| Formula | Space group | Theory | Result |
|---|---|---|---|
| triclinic BiCu(CO₃)₂ | #2 | r2SCAN+rVV10 | crystal density 5.02 g cm⁻³; energy above the convex hull of competing phases 114 meV/atom; energy of cohesion 5.13 eV per atom |
| TiFeRh3ZnGa2 | Pmm2 | r2SCAN | crystal density 9.49 g cm⁻³; energy above the convex hull of competing phases 59 meV/atom; energy of cohesion 4.73 eV per atom; DOS at E_F 0.22 per eV per atom |
| Ce2Cl5F2 | Cmmm | r2SCAN+U | crystal density 3.05 g cm⁻³; energy above the convex hull of competing phases 46 meV/atom |
| MnZrSe3 | Pnma | r2SCAN+rVV10 | crystal density 5.50 g cm⁻³; energy above the convex hull of competing phases 17 meV/atom; energy of cohesion 4.81 eV per atom |